| formula | space group | functional | Pa-projected spin moment magnitude from a calculation with spin-orbit coupling [Bohr magnetons] |
|---|---|---|---|
| Rb3LiPa2S6 | C2/m | r2SCAN+rVV10 | 0.84 |